orthorhombic PdPt6Sb2 in Immm | DFT (r2SCAN) | Sb 5p electron count per atom (filled states) 3.1 | centre of gravity of the occupied Sb 5p states with respect to the Fermi energy -5.13 eV
orthorhombic LaCuAl2 in Cmcm | DFT (r2SCAN) | Al 3p electron count per atom (filled states) 2.3 | centre of gravity of the occupied Al 3p states with respect to the Fermi energy -2.30 eV
K2CrNpSe4 in P2/m | r2SCAN+rVV10 | K 3p electron count per atom (filled states) 6.0 | centre of gravity of the occupied K 3p states with respect to the Fermi energy -14.80 eV | Cr 3d electron count per atom (filled states) 4.6 | centre of gravity of the occupied Cr 3d states with respect to the Fermi energy -2.84 eV | Np 6d electron count per atom (filled states) 2.1 | Np 5f electron count per atom (filled states) 4.1
cubic MgNiRhGa in F-43m | DFT (r2SCAN) | Ga 4p electron count per atom (filled states) 2.7 | centre of gravity of the occupied Ga 4p states with respect to the Fermi energy -3.97 eV
monoclinic Ce2NpZrN6 in P21/c | DFT (r2SCAN) | Ce 5d electron count per atom (filled states) 1.7 | cerium 5d band centre (filled states only, valence band top at zero) -2.75 eV | Ce 4f electron count per atom (filled states) 0.9 | cerium 4f band centre (filled states only, valence band top at zero) -1.28 eV | Np 6d electron count per atom (filled states) 1.8 | neptunium 6d band centre (filled states only, valence band top at zero) -3.14 eV
Ca4Sb2N in I4/mmm | r2SCAN+rVV10 | Sb 5s electron count per atom (filled states) 1.8 | centre of gravity of the occupied Sb 5s states with respect to the Fermi energy -7.99 eV | Sb 5p electron count per atom (filled states) 4.8 | centre of gravity of the occupied Sb 5p states with respect to the Fermi energy -1.00 eV | N 2p electron count per atom (filled states) 4.8 | centre of gravity of the occupied N 2p states with respect to the Fermi energy -1.18 eV
monoclinic Rb3Nd2TbTe6 in C2/m | r2SCAN+rVV10 | Te 5p electron count per atom (filled states) 4.8 | tellurium 5p band centre (filled states only, valence band top at zero) -1.55 eV
orthorhombic Sr2CaIr in Pnma | DFT (r2SCAN) | Ir 5d electron count per atom (filled states) 8.9 | centre of gravity of the occupied Ir 5d states with respect to the Fermi energy -1.75 eV
hexagonal Y6CrBi2 in P-62m | r2SCAN+rVV10 | Bi 6p electron count per atom (filled states) 3.9 | centre of gravity of the occupied Bi 6p states with respect to the Fermi energy -3.01 eV
V6(P3O10)(P2O7)2 in P21/m | r2SCAN+U | V 3d electron count per atom (filled states) 3.3 | centre of gravity of the occupied V 3d states with respect to the Fermi energy -1.22 eV | P 3p electron count per atom (filled states) 0.9 | centre of gravity of the occupied P 3p states with respect to the Fermi energy -7.96 eV | O 2p electron count per atom (filled states) 4.8 | centre of gravity of the occupied O 2p states with respect to the Fermi energy -5.85 eV
cubic Ba2YbReO6 in Fm-3m | DFT (r2SCAN) | Re 5d electron count per atom (filled states) 4.2 | centre of gravity of the occupied Re 5d states with respect to the Fermi energy -5.34 eV | O 2p electron count per atom (filled states) 5.0 | centre of gravity of the occupied O 2p states with respect to the Fermi energy -4.52 eV
tetragonal FrSrSb in P4/nmm | r2SCAN+rVV10 | Sb 5s electron count per atom (filled states) 1.8 | antimony 5s band centre (filled states only, valence band top at zero) -7.32 eV | Sb 5p electron count per atom (filled states) 4.9 | antimony 5p band centre (filled states only, valence band top at zero) -0.49 eV
orthorhombic CaBi2(O2)(PO4)2 in Fdd2 | DFT (r2SCAN) | Bi 6s electron count per atom (filled states) 1.9 | bismuth 6s band centre (filled states only, valence band top at zero) -9.02 eV | Bi 6p electron count per atom (filled states) 1.2 | bismuth 6p band centre (filled states only, valence band top at zero) -5.37 eV | P 3p electron count per atom (filled states) 1.0 | phosphorus 3p band centre (filled states only, valence band top at zero) -6.21 eV
tetragonal LaPdCuGe2 in P4/nmm | DFT (r2SCAN) | Cu 3d electron count per atom (filled states) 9.7 | centre of gravity of the occupied Cu 3d states with respect to the Fermi energy -3.22 eV | Ge 4s electron count per atom (filled states) 1.4 | centre of gravity of the occupied Ge 4s states with respect to the Fermi energy -8.67 eV | Ge 4p electron count per atom (filled states) 2.9 | centre of gravity of the occupied Ge 4p states with respect to the Fermi energy -3.01 eV
monoclinic Sr2Sb2S5 in P21/c | r2SCAN+rVV10 | Sb 5s electron count per atom (filled states) 1.8 | antimony 5s band centre (filled states only, valence band top at zero) -8.25 eV | Sb 5p electron count per atom (filled states) 2.5 | S 3p electron count per atom (filled states) 5.0 | sulfur 3p band centre (filled states only, valence band top at zero) -2.02 eV
tetragonal BaAu2GaAl in P4/nmm | DFT (r2SCAN) | Ba 5p electron count per atom (filled states) 6.0 | centre of gravity of the occupied Ba 5p states with respect to the Fermi energy -13.46 eV | Au 5d electron count per atom (filled states) 9.6 | centre of gravity of the occupied Au 5d states with respect to the Fermi energy -5.04 eV | Ga 4s electron count per atom (filled states) 1.5 | centre of gravity of the occupied Ga 4s states with respect to the Fermi energy -5.84 eV
monoclinic Ag3TeSe2 in P21/m | r2SCAN+rVV10 | Ag 4d electron count per atom (filled states) 9.8 | centre of gravity of the occupied Ag 4d states with respect to the Fermi energy -4.05 eV | Te 5s electron count per atom (filled states) 1.9 | centre of gravity of the occupied Te 5s states with respect to the Fermi energy -11.20 eV | Te 5p electron count per atom (filled states) 4.1 | centre of gravity of the occupied Te 5p states with respect to the Fermi energy -3.06 eV
monoclinic Ag(NH3)Br in P21/m | r2SCAN+rVV10 | Br 4p electron count per atom (filled states) 5.6 | bromine 4p band centre (filled states only, valence band top at zero) -2.18 eV
Sr2TiMoO6 in Pmmm | r2SCAN+U | Ti 3d electron count per atom (filled states) 2.0 | centre of gravity of the occupied Ti 3d states with respect to the Fermi energy -5.20 eV | Mo 4d electron count per atom (filled states) 3.8 | centre of gravity of the occupied Mo 4d states with respect to the Fermi energy -4.60 eV | O 2p electron count per atom (filled states) 5.1 | centre of gravity of the occupied O 2p states with respect to the Fermi energy -4.43 eV
orthorhombic HfTi2 in Cmcm | DFT (r2SCAN) | Hf 5d electron count per atom (filled states) 3.2 | centre of gravity of the occupied Hf 5d states with respect to the Fermi energy -1.75 eV | Ti 3d electron count per atom (filled states) 2.9 | centre of gravity of the occupied Ti 3d states with respect to the Fermi energy -1.39 eV
Ba4GeBi4 in P42/nmc | r2SCAN+rVV10 | Ba 5p electron count per atom (filled states) 6.0 | centre of gravity of the occupied Ba 5p states with respect to the Fermi energy -13.79 eV | Ge 4s electron count per atom (filled states) 1.5 | centre of gravity of the occupied Ge 4s states with respect to the Fermi energy -8.83 eV | Ge 4p electron count per atom (filled states) 2.8 | Bi 6s electron count per atom (filled states) 1.8
triclinic C8H9FN6O in P-1 | r2SCAN+rVV10 | C 2p electron count per atom (filled states) 2.4 | carbon 2p band centre (filled states only, valence band top at zero) -5.90 eV | H 1s electron count per atom (filled states) 0.6 | hydrogen 1s band centre (filled states only, valence band top at zero) -7.06 eV | O 2p electron count per atom (filled states) 4.7 | oxygen 2p band centre (filled states only, valence band top at zero) -3.00 eV
TlSrPO4 in P21/m | r2SCAN+rVV10 | O 2p electron count per atom (filled states) 5.1 | oxygen 2p band centre (filled states only, valence band top at zero) -2.07 eV
triclinic Cu2C4N2H3SCl in P-1 | r2SCAN+rVV10 | Cu 3d electron count per atom (filled states) 9.7 | copper 3d band centre (filled states only, valence band top at zero) -1.68 eV | C 2p electron count per atom (filled states) 2.3 | carbon 2p band centre (filled states only, valence band top at zero) -6.69 eV | N 2p electron count per atom (filled states) 3.2 | nitrogen 2p band centre (filled states only, valence band top at zero) -6.13 eV
CuMgGe2O6 in C2/c | r2SCAN+U | Cu 3d electron count per atom (filled states) 9.2 | copper 3d band centre (filled states only, valence band top at zero) -3.49 eV | Ge 4s electron count per atom (filled states) 0.5 | germanium 4s band centre (filled states only, valence band top at zero) -8.14 eV | Ge 4p electron count per atom (filled states) 1.0 | germanium 4p band centre (filled states only, valence band top at zero) -5.02 eV
monoclinic Rb6AtCl5 in C2/m | r2SCAN+rVV10 | Rb 4p electron count per atom (filled states) 6.0 | rubidium 4p band centre (filled states only, valence band top at zero) -9.21 eV | At 6p electron count per atom (filled states) 5.7 | astatine 6p band centre (filled states only, valence band top at zero) -0.10 eV | Cl 3p electron count per atom (filled states) 5.8 | chlorine 3p band centre (filled states only, valence band top at zero) -1.26 eV
MnScIrO6 in P-31c | r2SCAN+U | Mn 3d electron count per atom (filled states) 4.8 | centre of gravity of the occupied Mn 3d states with respect to the Fermi energy -4.50 eV | Sc 3d electron count per atom (filled states) 1.2 | centre of gravity of the occupied Sc 3d states with respect to the Fermi energy -3.88 eV | Ir 5d electron count per atom (filled states) 6.3 | centre of gravity of the occupied Ir 5d states with respect to the Fermi energy -4.67 eV
monoclinic K3LaY2Se6 in C2/m | r2SCAN+rVV10 | Se 4p electron count per atom (filled states) 4.9 | selenium 4p band centre (filled states only, valence band top at zero) -1.36 eV
monoclinic NbCuZn11 in C2/m | DFT (r2SCAN) | Nb 4d electron count per atom (filled states) 5.1 | centre of gravity of the occupied Nb 4d states with respect to the Fermi energy -1.74 eV | Cu 3d electron count per atom (filled states) 9.8 | centre of gravity of the occupied Cu 3d states with respect to the Fermi energy -3.70 eV | Zn 3d electron count per atom (filled states) 10 | centre of gravity of the occupied Zn 3d states with respect to the Fermi energy -7.92 eV
trigonal Ba3Pd2Ag2Zn4 in P-3m1 | DFT (r2SCAN) | Zn 3d electron count per atom (filled states) 10 | centre of gravity of the occupied Zn 3d states with respect to the Fermi energy -7.48 eV
trigonal Ba6N3IBr2 in P-3m1 | r2SCAN+rVV10 | Br 4p electron count per atom (filled states) 5.7 | bromine 4p band centre (filled states only, valence band top at zero) -4.21 eV
orthorhombic Ru3Rh in Pmm2 | DFT (r2SCAN) | Ru 4d electron count per atom (filled states) 7.1 | centre of gravity of the occupied Ru 4d states with respect to the Fermi energy -3.30 eV | Rh 4d electron count per atom (filled states) 8.1 | centre of gravity of the occupied Rh 4d states with respect to the Fermi energy -3.62 eV